Computed values

formula  symmetry  functional  shear modulus G [GPa]  Young modulus [GPa]  observed
SiBr₂Cl₂  C2/c, No. 15  r2SCAN+rVV10  4  11  -
Li6Nb2O7  P-1  DFT-r2SCAN  67  165  -
SnCsSe₃  P-1, No. 2  r2SCAN+rVV10  8  21  -
Ga2TeSe2  Cc  r2SCAN+rVV10  24  59  -
Ir2ZnB2  I4/mmm  DFT-r2SCAN  124  318  -
Fe₂RbP₂  I4/mmm, No. 139  DFT-r2SCAN  30  72  -
BaAg6Ga2  P4/mmm  DFT-r2SCAN  21  57  -
Nb₂Se  C2/m, No. 12  DFT-PBEsol  65  168  -
Lu₃As₂Se  P-3m1, No. 164  r2SCAN+rVV10  62  151  -
NbTi₂Si₂  P4/mbm, No. 127  DFT-PBEsol  112  276  -
Nb36ZnGa17C18  P-6m2  DFT-r2SCAN  111  278  -
Cd₂Au₃Ag₆  P-1, No. 2  DFT-r2SCAN  28  77  -
Ga₂Ba₃O₆  P2₁/c, No. 14  DFT-r2SCAN  23  61  -
HgCo₂Y₆  Immm, No. 71  DFT-r2SCAN  25  64  -
Sn₂CuAs₃  Cc, No. 9  DFT-PBEsol  28  73  -
Ag₇Na₆  R-3m, No. 166  DFT-r2SCAN  15  40  -
TiHf₂O₆  Pbcn, No. 60  r2SCAN+rVV10  63  164  -
Ho₂BaO₄  Pnma, No. 62  r2SCAN+rVV10  68  174  -
AgSeCN  R3m, No. 160  DFT-r2SCAN  5  14  -
BeNa₂SiO₄  P2₁/c, No. 14  DFT-r2SCAN  56  140  -
CoYB₄  Pbam, No. 55  DFT-r2SCAN  178  413  -
U₃SrK₄O₁₂  Im-3m, No. 229  DFT-r2SCAN  49  126  -
Ca23ZnSn4O32  Cmmm  DFT-PBEsol  66  165  -
In₂Te₅(I)  Cc, No. 9  r2SCAN+rVV10  10  27  -
Mo₂SrBaO₆  Fm-3m, No. 225  DFT-r2SCAN  93  239  -
InHg₂AgTe₄  I-42m, No. 121  DFT-PBEsol  14  39  -
Mg3Ta2O8  C2/c  DFT-r2SCAN  47  124  -
Sc₄Sb₃  I-43d, No. 220  r2SCAN+rVV10  42  107  -
FeSbSe  P2₁/c, No. 14  r2SCAN+rVV10  97  230  -
Fe₄CoZnO₈  R3m, No. 160  DFT-r2SCAN  67  179  Co0.5Zn0.5Fe2O4 (alloy, Fd-3m): Young's modulus = 164 GPa (polycrystal, sintered, measured density 5.19 g/cm3)
ZnCaOS  P6₃mc, No. 186  DFT-r2SCAN  38  98  -
InHf  P4/mmm, No. 123  r2SCAN+rVV10  63  158  -